* t-ZrO2(1 0 0) slab, film thickness 10.8 Å: DFT-LDA (remark: doubtful: it includes the strain energy of another functional's geometry) surface energy 1.43 J/m²; vs observed: ZrO2 (tetragonal, P42/nmc): mean surface energy 0.9 J/m² (powder, nanostructure, surface enthalpy, nanocrystalline, area from XRD crystallite size, oxide melt solution calorimetry)
* orthorhombic Ru-Ni compound Ru3Ni(1 1 0) slab [#36], film thickness 9.0 Å: DFT-LDA (remark: doubtful: it includes the strain energy of another functional's geometry) surface energy 3.80 J/m²
* orthorhombic Ta-W-Mo compound TaWMo(1 0 0) slab [#42], film thickness 7.9 Å: PET-OMAD-S (machine-learned potential) surface energy 3.66 J/m²
* B2 AlPt [Pm-3m], (110) surface, 6.5 Å film: MACE-MPA-0 (machine-learned potential) surface energy 0.86 J/m²
* BeHgZnTe3 [Cm], (010) surface, 8.5 Å film: DFT (PBEsol) surface energy 0.28 J/m²
* orthorhombic W3SiGe5(0 1 0) slab [#42], film thickness 14.1 Å: r2SCAN meta-GGA (remark: doubtful: it includes the strain energy of another functional's geometry) surface energy 1.82 J/m²
* trigonal ordered Ga0.5In0.5As0.5Sb0.5(11-20) slab [#156], film thickness 8.6 Å: r2SCAN meta-GGA (remark: doubtful: it includes the strain energy of another functional's geometry) surface energy 0.48 J/m²
* trigonal Co-Ni compound CoNi2(0001) slab [#164], film thickness 18.0 Å: r2SCAN meta-GGA (remark: doubtful: it includes the strain energy of another functional's geometry) surface energy 1.94 J/m²